First-principles data

CaAgSbTe3 (space group P21/m), Dy on Ca's site | r2SCAN+rVV10 with HSE06 band edges (remark: 4f levels left out) | transition level above valence band (+1/-1): 1.02 eV | transition level below conduction band (+1/-1): 0.20 eV